DFT results

Crystal  Symmetry  Case  Functional  Remark  Result
AsF8MgO2V  Cm, #8  -  rVV10  -  lowest zone-center optical phonon frequency (negative if imaginary) 32.86 cm⁻¹
hexagonal LiZnSb  P63mc  -  r2SCANh  -  calculated energy band gap 1.23 eV
Pb4SSe2Te  Cmmm, #65  -  r2SCAN  without LO-TO splitting  top zone-centre optical mode 166 cm⁻¹
HfPt3S3Se5  Pm  -  r2SCAN  -  calculated minimum direct band gap 0.694 eV
AlCo3Mn2  Cmmm, #65  -  r2SCAN+rVV10  -  formation energy per atom -0.31 eV atom⁻¹
Hf2SSe2Te  P3m1  -  rVV10  -  mean density of states in a window of roughly ±0.2 eV centred on EF 0.232 states/eV per atom; modulus of rigidity (Hill average) 21.33 GPa; VRH Young's modulus 52.98 GPa; C11 101.3 GPa; C12 21.24 GPa; C13 12.36 GPa
PbSc  Cmcm, #63  -  PBEsol  -  mean density of states in a window of roughly ±0.2 eV centred on EF 0.633 states/eV per atom; ⟨vF⟩ 4.122 10⁵ m/s
AsBeCs2PRb2  R3m, #160  -  r2SCAN  -  cell volume per atom 39.9 Å³ per atom
BaCoNiO6Sr  F-43m, #216  -  r2SCAN  doubtful  cell volume per atom 11.5 Å³ per atom
tin(IV) nitride  R-3m, #166  -  TASK  doubtful  effective mass of electrons 0.11 m₀
Al5N2PAs2  R3m  at 2 GPa  PBEsol  -  cell volume per atom 16.6 Å³ per atom
PtAg2Cu  Cmmm  -  MS2  -  mean density of states in a window of roughly ±0.2 eV centred on EF 0.329 states/eV per atom; ⟨vF⟩ 8.036 10⁵ m/s
CdCsNaO2  C2/m, #12  -  HSE06  without LO-TO splitting  top zone-centre optical mode 463 cm⁻¹
trichloroborane  P63/m, #176  -  PET-OMat-S+D3(BJ) (machine-learned potential)  -  lowest zone-center optical phonon frequency (negative if imaginary) 39.14 cm⁻¹
Au3Hf2Rh  P4mm, #99  -  r2SCAN  -  mean density of states in a window of roughly ±0.2 eV centred on EF 0.423 states/eV per atom; orientationally averaged unscreened plasma frequency 3.381 eV; bare in-plane plasma frequency ωp,ab 3.900 eV; unscreened plasma frequency along c 1.966 eV; product of resistivity and electron mean free path, averaged over directions 19.76 10⁻¹⁶ Ω m²; ρλ figure of merit for basal-plane transport 15.23 10⁻¹⁶ Ω m²
magnesia  Fm-3m, #225  under uniaxial strain of +0.8% in the [110] direction  r2SCAN  -  total energy per atom referenced to zero strain 0.600 meV per atom; axial stress under uniaxial loading (tensile positive) 2.571 GPa